Computed values

hybrid DFT (HSE06) gives rhombohedral KNbO₃ (remark: doubtful) a reciprocal of the direction-averaged inverse hole effective mass of 1.637 m₀.